Calculated properties

## SrNi2Ga2, (101) slab, ~12 Å thick, indexed on the ordered crystal's axes, outermost Ga replaced by In
HSE06 hybrid DFT results
calculated band-gap energy: 0.00 eV

## PdPtGe [P63mc, No. 186]
DFT (PBEsol) results
mean atomic volume: 15.6 Å³/atom

## wurtzite GaP [P63mc], Ir substituting for Ga, 1 in 18
BLYP results
remark: doubtful: it includes the strain energy of another functional's geometry
ΔE_sub: 1.61 eV

## (110) Sr2Cu surface [I4/mmm, No. 139], 8.0 Å thick
HSE06 hybrid DFT results
vacuum work function: 2.52 eV